DFT results

* one Sc atom on free-standing monolayer InSe with one Se vacancy in the upper face: HSE06+rVV10 on r2SCAN+rVV10 geometries (remark: the same calculation in r2SCAN+rVV10 missed its lab check) transition-state energy relative to the isolated atom, for passage through the sheet -2.63 eV, energy of the penetration transition state referenced to the adatom on the pristine sheet 0.22 eV
* one iron atom on an unsupported 1T-HfS2 monolayer with two sulfur vacancies, one on each side, at the closest possible distance: r2SCAN+rVV10 (remark: this method missed its lab check) transition-state energy relative to the isolated atom, for passage through the sheet -2.65 eV, energy of the penetration transition state referenced to bulk Fe 2.23 eV, energy of the penetration transition state referenced to the adatom on the pristine sheet 0.96 eV
* isolated Mn atom on substrate-free 1H-MoSe2 single layer with two side-by-side through-thickness Se divacancies: r2SCAN+rVV10 (remark: this method missed its lab check; the path didn't fully converge) transition-state energy relative to the isolated atom, for passage through the sheet -3.04 eV, energy of the penetration transition state referenced to bulk Mn 0.41 eV, energy of the penetration transition state referenced to the adatom on the pristine sheet -2.16 eV
* isolated H atom on unsupported graphene containing an SW(55-77) defect: RPBE-D3(0) on r2SCAN+rVV10 geometries (remark: r2SCAN+rVV10 missed the one such barrier measured; bonds of the sheet break open; partly strain, at r2SCAN+rVV10's lattice constant) energy of the penetration transition state with respect to the isolated atom 1.25 eV, transition-state energy for passing through the sheet, relative to ½ H2 3.53 eV, transition-state energy for passing through, relative to an adatom on the pristine sheet 2.08 eV